G0W0 with the Wannier-Mott model (from r²SCAN) predicts that Ag4Hg3Sn2Se9 (P1) (remark: with the binding by the Wannier-Mott model) has a computed Eg^opt (G0W0+BSE) of 1.00 eV and a lowest direct exciton energy (G0W0+BSE) of 1.00 eV. r²SCAN+U gives TiV3O9 (Cc) a shear modulus of 29 GPa and a Young's modulus of elasticity of 71 GPa. r2SCAN predicts that Fe4CoAl2 (No. 166) has a K0 of 156 GPa. a learned potential, quasi-harmonic to first order, on a structure that the potential relaxed and DFT didn't predicts that CuAlTeS (No. 9) has an average linear thermal expansion coefficient at room temperature (machine-learning potential) of 8.1 ×10⁻⁶ K⁻¹, a mean linear thermal expansion coefficient from 300 to 1000 K predicted by a machine-learning potential of 8.9 ×10⁻⁶ K⁻¹, a Grüneisen γ (300 K, ML potential) of 1.00 and a thermal pressure coefficient at room temperature from a machine-learning potential of 1.67 MPa/K.